{"compound": "alpha-Al2O3", "space_group": "R-3c", "system": "Tc on Al's site, net spin 3 μB at charge +1 and 2 μB at charge 0", "method": "r²SCAN", "remark": "such barriers missed their lab check, and real ones can be far lower", "Marcus barrier height for electron trapping at the defect with charge +1 [eV]": 1.83, "classical thermal barrier for hole capture from the 1D configuration-coordinate model, starting charge state 0 [eV]": 1.47, "non-radiative hole-capture barrier by Marcus theory, starting from charge state 0 [eV]": 1.39}
{"compound": "4H-SiC", "system": "N-N pair (N_C–N_i), ground-state structure at each charge state q", "method": "r²SCAN", "remark": "not checked against measurements", "relaxation volume ΔV_rel of the 0 charge state [Å^3]": 9.2, "slope of the defect formation energy versus biaxial strain in the (001) plane (tensile positive) for charge state 0 [meV/%]": -277, "dE_f/dε for uniaxial stress ∥ [100] (ε > 0 in tension, q = 0, min. over orientations) [meV/%]": -179, "rate of change of the formation energy with uniaxial-stress tensile strain along [100], q = 0, highest value over orientations [meV/%]": 24}
{"compound": "3C-SiC (space group F-43m) with 1.56% of the Si atoms replaced by Ti (7.6×10²⁰ cm⁻³)", "system": "periodically repeated neutral dopants, lattice constants fixed at the undoped r2SCAN values, no SOC", "method": "LAK on r2SCAN geometries", "remark": "not checked against measurements", "shift of the valence band maximum on doping, referenced to the host atomic cores [eV]": -0.045, "unfolded spectral weight of the valence band maximum [%]": 98, "Ti contribution to the valence band maximum [%]": 1.0, "shift of the conduction band minimum on doping, referenced to the host atomic cores [eV]": -0.010, "CBM spectral weight [%]": 95, "Ti character at the bottom of the conduction band [%]": 4.6}
{"compound": "H3PO4-mediated Si–N bond hydrolysis in SiF3–N(CH3)SiH3 (SiCN cluster model) in water", "system": "3 extra explicit H2O, [etchant] = 1 M, associative pathway", "method": "LC-ωPBE-D3(BJ)/SMD//B3LYP-D4", "remark": "this method missed its lab check", "free energy of adduct intermediate IM3 with respect to the isolated reactants at 25 °C [kJ/mol]": -49.2, "Gibbs energy ΔG of the fourth TS (silicon–oxygen bond cleavage and hydrogen transfer) relative to the separate reactants at 25 °C [kJ/mol]": 5.1, "ΔG(separated reactants → adduct Int4) at 25 °C [kJ/mol]": -18.4, "free energy of the product complex with respect to the isolated reactants at 25 °C [kJ/mol]": -39.4}